Computed values

compound; method; remark; d_min(adatom–Ta) at the lowest-energy adsorption site [angstrom]; elevation above the unadsorbed surface's outermost atom at the energetically lowest site [angstrom]; Bader charge in the most favourable adsorption site [e]; adatom local spin magnetic moment, magnitude, by Hirshfeld analysis at the energetically most favorable site [μ_B]
lone W adatom on the Pd-alloyed Ta(110) surface, with Pd in 25% of top-layer sites; r2SCAN+rVV10; the added element's arrangement is assumed; 2.47; 1.38; -0.43; 0.00